First-principles data

Within DFT-HSE06, the hafnium niobium sulfide HfNbS4 in P-3m1 (uniaxial strain ∥ [1-100]: +1.6%) is found to have a density of states within about 0.4 eV of the Fermi level of 0.291 states/eV per atom.
Within DFT-r2SCAN, the iridium ruthenium oxide Ir3RuO8 in Immm (uniaxial strain ∥ [100]: +2%) is found to have a density of states within about 0.4 eV of the Fermi level of 0.460 states/eV per atom and a uniaxial stress, positive in tension of 10.41 GPa.
In3N2Sb in P31m (uniaxial strain ∥ [0001]: +2%) was studied in vdW-DF2, where its density of states within about 0.4 eV of the Fermi level equals 0.240 states/eV per atom.
the iron nickel boride Fe2NiB in I-4 was studied in r²SCAN+rVV10, where its density of states within about 0.4 eV of the Fermi level equals 0.640 states/eV per atom, its spin polarisation near the Fermi level equals -50.30 % and its largest spin moment on one atom equals 2.752 μB.
Within DFT-PBEsol, Rh4Ta4As3P in Pm is found to have a density of states within about 0.4 eV of the Fermi level of 0.600 states/eV per atom.
intermetallic TiMo15 in Pm-3m was studied in WC (remark: doubtful), where its density of states within about 0.4 eV of the Fermi level equals 0.542 states/eV per atom.
the yttrium sulfide Y5S6 in C2/m (shear strain of +3.38% between the [010] and [001] directions) was studied in AM05, where its density of states within about 0.4 eV of the Fermi level equals 0.356 states/eV per atom.
the bismuth iridium oxide Bi2Ir2O7 in Fd-3m was studied in LAK, where its density of states within about 0.4 eV of the Fermi level equals 0.351 states/eV per atom.